crystal & symmetry & system & method & volume [Å^3/atom] \\
\hline
W₇Co & Cmmm, no. 65 & - & EAM (force field) & 15.6 \\
WSe₃ & Pm-3m, no. 221 & - & PET-MAD-S 1.6 (machine-learned potential) & 29.2 \\
Ag₅CdSn₂ & Pmm2, no. 25 & uniaxially strained by +1% along [100] & vdW-DF-cx & 19.0 \\
Ga₆PAs₅ & Cm, no. 8 & - & GGA-PBEsol & 22.2 \\